First-principles data

| Formula | Space group | System | Theory | Remark | Result |
|---|---|---|---|---|---|
| TiN | No. 225 | under uniaxial compression along [100], all other stress components relaxed | r2SCAN | past the first instability in r2SCAN | ε_trans along [010] at ε_axial = −26% 9.1 %; ε_trans along [010] at ε_axial = −28% 11.2 %; ε_trans along [010] at ε_axial = −30% 14.5 % |
| HBr adsorbed on hydroxylated anatase TiO2(001), with 4.7 terminal OH per nm² | - | coverage 0.78 per nm², reacted: split into Br (unbound) and H (on O), 1 Br-H bond opened | rev-vdW-DF2//r2SCAN+rVV10 | not checked against measurements; the real surface's reconstruction is left out; other products may be lower | reactive chemisorption energy, gas-phase reference (negative = exothermic) -0.55 eV |
| 2% biaxially tensile-strained free-standing ML 2H-WSe2 containing one Se_W defect | - | - | HSE06 | not checked against measurements | formation energy when neutral (from solid Se and bcc W) 4.85 eV; E_form of the neutral defect, W-rich 5.81 eV; E_form of the neutral defect, Se-rich 2.95 eV |
| ZrNi2Al5 | No. 139 | - | r2SCAN | not checked against measurements | electron-phonon coupling parameter 0.206; a-axis transport EPC constant 0.240; c-axis transport electron–phonon coupling constant 0.197; logarithmic mean phonon energy, ω_log 23.3 meV |
| HfZrO4 | Pc | vacancy of Hf next to a vacancy of O, polar orthorhombic phase, Hf and Zr in alternate (001) planes, charge -1, spin 1/2, on the O site with 2 Hf and 1 Zr at a mean 2.11 Å, about C1 symmetry, nucleus: Zr with 7 O at 2.04 to 2.29 Å, 2.1 Å from the atom with the most spin | PBEsol on HSE06 geometries | this charge is never the stable one; the isotropic part lacks core polarization | ⁹¹Zr anisotropic hyperfine coupling constant b (A∥ = a + 2b) -0.25 MHz |
| gas-phase reaction TaH5 + HF → TaH4F + H2 | - | - | r2SCAN-D4//PBE0-D3(BJ) | not checked against measurements; the reactants first form a complex; the barrier from the reactants' complex may be much higher | single-step enthalpy of the transition state relative to separated reactants at 298 K -56.2 kJ/mol |
| an N dangling bond (backed by two Si) near the interface of Si3N4 on Si(001) | - | 4.4 Å into the amorphous Si3N4 from interface 1 | HSE06 | one site in one model; one charge is only metastable; this method missed its lab check | E_t − E_v (+1/0), Si -1.19 eV |
| the reaction NCCHO* → CHCN* + O* on Cu(111) | - | - | rev-vdW-DF2 | not checked against measurements | ΔE_rxn (species adsorbed separately) 0.03 eV |
| gas-phase reaction WCl6 → WCl5 + Cl | - | - | a collision-limit estimate on PBE0-D3(BJ) with Lindemann falloff | not checked against measurements; spin-orbit coupling is treated only roughly | log10 of an upper bound on the rate constant in s⁻¹ at 300 °C, in 100 Pa of N2 -1.7 |
| an adlayer of Cp on Pt(111) | - | 1.69 nm² cell | r2SCAN+rVV10//rev-vdW-DF2 | not checked against measurements; a forced packing, past saturation | integral formation energy per adsorbate at 4.7 nm⁻², CH4(g)/H2(g) references 6.11 eV |
| wurtzite GaN | P63mc | B on Ga's site next to interstitial N, charge 0, spin 1/2, about Cs symmetry, nucleus: Ga with 4 N at 1.94 to 1.97 Å, 4.28 Å from the atom with the most spin, mean of 2 alike | PBEsol on HSE06 geometries | - | ⁶⁹Ga quadrupolar coupling constant C_Q 5.03 MHz; integrated spin magnetization in the atom's Voronoi volume 0.004 electrons |
| clean Mo(110) surface | - | reaction PhPO3H2 → C6H6O3P* + H* (by C-H scission; PhPO3H2 = phenylphosphonic acid), lateral cell area: 1.12 nm² | r2SCAN+rVV10 | this method missed its lab check on barriers | activation energy from the adsorbed state 0.96 eV; E_TS − E(separated reactants) -3.31 eV |
| aqueous reaction between the OH⁻ anion and Si(OH)2F-F that breaks the Si–F bond | - | associative pathway, 3 additional explicit waters, etchant concentration 1 mol/L | PBE0-D3(BJ)/SMD//B3LYP-D4 | this method missed its lab check | ΔG of the reactant complex vs. separated reactants (25 °C) -37.9 kJ/mol; relative Gibbs energy of TS1 (Si-O bond forming and H transfer, 25 °C, separated reactants taken as zero) 18.7 kJ/mol; Gibbs energy of the addition intermediate at 25 °C measured from the isolated reactants -49.7 kJ/mol; ΔG(isolated reactants → transition state 2) for cleavage of the Si–F bond at 25 °C -28.0 kJ/mol; Gibbs energy ΔG of the post-reactive complex relative to the reactants at infinite separation (25 °C) -55.0 kJ/mol |
| TaC | No. 225 | interstitial Cl, Cl pushes one C aside and takes its lattice position, Cl2 atmosphere at 1 bar, barring compound formation | PBEsol on rescaled r2SCAN geometries | not checked against measurements; the small cell strains the interstitial, raising its energy | log10 of the chlorine solubility (atoms per host atom) at 100 °C -115.7; log10 of the chlorine solubility (atoms per host atom) at 400 °C -66.0; log10 of the chlorine solubility (atoms per host atom) at 800 °C -42.8 |
| the reaction Ti(N(CH3)2)3(Cp)* → Ti(N(CH3)2)3* + (Cp)* on Al-terminated Al3Ti(110) | - | - | harmonic transition-state theory on RPBE//rev-vdW-DF2 | the barrier may be too low, as DFT didn't follow the whole path; DFT didn't follow the whole path | log10 of the reverse reaction rate per site in s⁻¹ at unit coverages and 300 °C -3.8; reactive sticking coefficient at 300 °C (log10) -22.9 |
| aqueous SiF3-OSi(OSiH3)3 + HF + H3O⁺ reaction (Si–O cleavage, SiO2 cluster model) | - | reactants plus 3 explicit H2O, preformed etchant complex conc. 1 M, associative mechanism | LC-ωPBE-D3(BJ)/SMD//B3LYP-D4 | this method missed its lab check | relative Gibbs energy of TS4 (Si-O bond breaking, 25 °C, separated reactants set to zero) 52.1 kJ/mol; Gibbs energy ΔG of the post-reactive complex relative to the reactants at infinite separation (25 °C) 35.2 kJ/mol |